DFT results

| formula | symmetry | case | functional | calculated min. direct gap [eV] |
|---|---|---|---|---|
| CoTeI | C2/m | sheet, 2 layers | HSEsol | 1.510 |